Simulation summary

Formula, Space group, Case, observed, Method, Remark, Result
T2-MgAl2C2, -, -, -, GLLB-SC, -, harmonic mean of the directional hole effective masses 0.653 m_0
GeSi2O6, C2, -, -, PBEsol, doubtful, harmonic mean of the directional hole effective masses 3.382 m_0
Sn2GeSiO8, "Cmmm, #65", -, -, PBE, -, harmonic mean of the directional hole effective masses 1.505 m_0
KSn2Cl5, "I4/mcm, #140", at p = 4 GPa, -, PBE, -, harmonic mean of the directional hole effective masses 1.074 m_0
LuScTa2O8, "P2, #3", -2.25% biaxial (001) strain at constant perpendicular cell length, -, PBE, doubtful, harmonic mean of the directional hole effective masses 2.657 m_0
cadmium sulfide (CdS), "P3m1, #156", -1.5% (0001) biaxial strain, "unstrained CdS (wurtzite, zincblende): hole mass = 0.8 m_e (300 K)", r2SCAN, -, harmonic mean of the directional hole effective masses 0.389 m_0; strain energy Es 3.904 meV atom⁻¹; mean biaxial stress (tension positive) -1.491 GPa
ordered AlSb0.5As0.5, "R3m, #160", -, -, PBEsol, -, harmonic mean of the directional hole effective masses 0.194 m_0
InScO3, "R3m, #160", -, -, PBEsol, -, harmonic mean of the directional hole effective masses 0.689 m_0; Voigt–Reuss–Hill shear modulus 57.76 GPa; E_VRH 155.2 GPa; elastic stiffness c11 265.7 GPa; elastic stiffness c12 177.8 GPa
half-Heusler ScNiSb, -, -, -, PBE, doubtful: the gap is so narrow that the bands may be inverted, harmonic mean of the directional hole effective masses 0.340 m_0
Sn2Ge2SeTe3, "Cm, #8", "ε_[001] = -1%, uniaxial", -, PBE, doubtful: the gap is so narrow that the bands may be inverted, harmonic mean of the directional hole effective masses 0.275 m_0
monoclinic wolframite scandium niobate, -, -1% (001) biaxial strain, -, r2SCAN, doubtful, harmonic mean of the directional hole effective masses 2.737 m_0
ordered Hf0.5Zr0.5O2, "P2_1/m, #11", -1% (010) biaxial strain, -, PBE, doubtful: the differences between the cells may be largely numerical noise or rounding, harmonic mean of the directional hole effective masses 1.742 m_0
ordered Cd0.875Zn0.125Se, "P3m1, #156", -, -, PBEsol, -, harmonic mean of the directional hole effective masses 0.164 m_0
phosphorus pentaselenide (P2Se5), "Fdd2, #43", +1.2% (100) biaxial strain, -, PBE+rVV10L, -, harmonic mean of the directional hole effective masses 0.826 m_0
CdPbSe2, "P3m1, #156", -, -, PBE, doubtful, harmonic mean of the directional hole effective masses 0.611 m_0
ZrSi7C8, P3m1, -, -, PBEsol, -, harmonic mean of the directional hole effective masses 0.906 m_0